First-principles data

Mg+Zr co-substituted GaN in the zinc blende structure (cation site fractions: Mg 4.17%, Zr 4.17%), stress-free, one quasi-random Ga44Mg2Zr2N48 cell
functional: HSE06 on r2SCAN+rVV10 geometries
remark: not checked against measurements
highest occupied level relative to that of the wurtzite phase, aligned at the anions: 0.23 eV
conduction band minimum relative to that of the wurtzite phase, anion-aligned: -0.20 eV

COS precursor or gas species adsorbed on hydroxylated anatase TiO2(001), terminal OH site density 4.7/nm², coverage 0.78 per nm², intact
functional: rev-vdW-DF2//r2SCAN+rVV10
remark: not checked against measurements; the real surface's reconstruction is left out
adsorption energy (negative if bound): -0.34 eV

bare W(110), ordered monolayer of the sulfonic acid C8H18O3S (R-SO3H → RSO3* + ½ H2, R = octyl), 3.54 molecules per nm², 1 per cell
functional: optB88-vdW on rev-vdW-DF2 geometries
remark: not checked against measurements
energy of reaction per attached molecule starting from the unfunctionalised substrate and the gas (negative if downhill): -3.27 eV

atomic Si on the Si-terminated CoSi2(111) surface, 1.12 nm² cell
functional: rev-vdW-DF2
remark: lies above a mixture of thinner and denser layers in rev-vdW-DF2
Φ(θ = 10.8 nm⁻²): 5.03 eV
mean atoms-in-molecules (Bader) net charge per adsorbate at 10.8 per square nanometre: 0.08 e
Φ(θ = 13.5 nm⁻²): 5.05 eV
mean atoms-in-molecules (Bader) net charge per adsorbate at 13.5 per square nanometre: 0.06 e

gaseous WOI, name: iodooxotungsten
functional: PBE0-D3(BJ)//ωB97X-D3(BJ)
remark: not checked against measurements
ionization energy without geometry relaxation: 8.64 eV
adiabatic IP: 8.18 eV

reaction Ta(N(CH3)2)3(NH3)* → Ta(N(CH3)2)3* + NH3* on N-terminated ε-TaN(10-11)
functional: rev-vdW-DF2
remark: this method missed its lab check
reaction barrier measured from the adsorbed reactant: 0.59 eV

wurtzite AlN with In on 33.3% of the cation sites, (0001) film at +2% biaxial strain, one quasi-random Al32In16N48 cell
functional: r2SCAN+rVV10
volumetric mass density: 4.779 g/cc
effective polar phonon frequency (⊥ c): 557 1/cm
effective polar phonon frequency along c: 523 1/cm

diamond-cubic Ge, N substitutional, charge -1, no free-carrier scattering
functional: HSE06 (partly with r2SCAN force constants) + T-matrix and Boltzmann transport
remark: the same calculation in r2SCAN missed its lab check on dopants that give free carriers; from a small supercell, whose images affect the defect strongly; the force constants are rough
κ_ph (T = 300 K, n_def = 1 × 10¹⁷ cm⁻³): 66.5 W/mK
lattice thermal conductivity κ_L (300 K, 1e18 defects/cm³): 66.1 W/mK
300 K lattice thermal conductivity at a defect density of 1E19 cm-3: 62.8 W/mK
κ_ph (T = 300 K, N_def = 1 × 10²⁰ cm⁻³): 45.4 W/mK
κ_L at 300 K with 1 × 10²¹ defects/cm³: 18.4 W/mK

diamond(111) with one C–H bond at each surface C atom, band of the antisymmetric Hf-Cl stretch of Cl bonded to Hf (2 modes per cell) at the reacting site after the step C-H* + HfCl4 → C-HfCl3* + HCl, 0.9 nm² cell
functional: r2SCAN+rVV10
remark: the product may have lower forms
intensity-weighted band centre (harmonic): 372 1/cm

bare (110)-oriented molybdenum surface, ordered monolayer of the amine C18H39N (R-NH2 → RNH2*, R = octadecyl), 4.09 molecules per nm², 2 per cell
functional: optB88-vdW on rev-vdW-DF2 geometries
remark: not checked against measurements
energy of reaction per attached molecule starting from the unfunctionalised substrate and the gas (negative if downhill): -3.15 eV

reactant complex of the gas-phase reaction Ru(C2H5)Cp(CO)2 + Si(OH)(CH3)(OSiH3)2 → Ru(OSi(CH3)(OSiH3)2)Cp(CO)2 + C2H6, singlet; second reactant: a molecular model of a silanol beside a methyl; surface modeled: a low-k organosilicate
functional: ωB97X-D3(BJ)
entropy with respect to the infinitely separated reactants (298 K, 1 bar): -197.2 J/(mol K)
sum of Hirshfeld charges on the atoms of the first reactant: 0.09 e

1T-PtTe2
functional: PBEsol + Boltzmann transport with electron-phonon scattering
remark: the same calculation in r2SCAN missed its lab check on Hall coefficients for a constant mean free path; without dispersion, so weakly bound layers or chains may lie too far apart
ordinary Hall effect (OHE) coefficient in a weak a-axis magnetic field at 295 K (negative for electrons): -5.73 ×10⁻¹⁰ m³/C
initial slope dρ_H/dB of the ordinary Hall resistivity at 295 K for B ∥ c (negative if electron-like): -4.56 ×10⁻¹⁰ m³/C
directionally averaged low-field Hall coefficient R_0 at T = 295 K: -5.34 ×10⁻¹⁰ m³/C
phonon-limited μ_H at 295 K (from directional averages): 30 cm²/Vs

missing oxygen atom in amorphous Ga-Zn oxide with an Ga-to-Zn atomic ratio of 1:5, 150-atom sample no. 3, Fermi level at the conduction band minimum, against ½O2
functional: HSE06 (relaxed in HSE06)
remark: a learned potential made the glass; not checked against measurements
formation energy of the most stable site plus percolation barrier for migration, charge +2: 4.71 eV

an adatom of Bi on free-standing monolayer 1T-SnS2
functional: r2SCAN+rVV10 + spin-orbit coupling
remark: depends on the cell's size; such values missed their lab check
trap level E_t − E_v (0/−1): 1.95 eV
trap depth E_c − E_t (0/−1): 0.01 eV
(0/-1) transition level referenced to vacuum: -5.16 eV

initially clean Si(100)-p(2×2) with buckled dimers after adsorption of 1.7 HCl molecules per nm², 1.18 nm² cell
functional: r2SCAN+rVV10
mean Bader charge before modification of surface Si bonded to 1 Cl of the added atoms: -0.02 e
Q_Bader (mean, after modification) of surface Si bonded to 1 added Cl: 0.67 e
initial mean bond distance to back-bonded Si neighbors, intact bonds, for surface Si that takes up 1 added Cl: 2.352 Å
mean Si–Si back-bond length after modification, intact back bonds of surface Si bonded to 1 added Cl: 2.375 Å

gas-phase reaction SiMe3(NC4H8) + NH3 → SiMe2(NH2)(NC4H8) + CH4, NC4H8: pyrrolidino
functional: PBE0-D3(BJ)
imaginary frequency of the transition state (absolute value): 820 1/cm
TS N-H bond distance (cleaving bond): 1.123 Å
TS Si-C bond distance (cleaving bond): 2.460 Å
transition-state C-H bond length (bond being formed): 1.616 Å
transition-state Si-N bond length (bond being formed): 1.916 Å